Simulation summary

According to HSE06, LiCd2GaS4 (space group I-42m) (-1.5% biaxial strain parallel to (001)) (remark: doubtful: two programs disagree under PBEsol) has a distance from sulfur to the closest atom in its first coordination shell of 2.289 Å.

According to r2SCAN, Na2CaSnSTe3 (space group Cm) has a distance from sulfur to the closest atom in its first coordination shell of 2.434 Å and a maximum first-shell S–neighbour separation r_max of 2.734 Å.

According to PBEsol, Ge4S2SeTe (space group Cm) has a distance from sulfur to the closest atom in its first coordination shell of 2.498 Å and a maximum first-shell S–neighbour separation r_max of 2.569 Å.

According to PBEsol, Ag2SiS3 (space group Cc) has a distance from sulfur to the closest atom in its first coordination shell of 2.085 Å and a maximum first-shell S–neighbour separation r_max of 2.537 Å.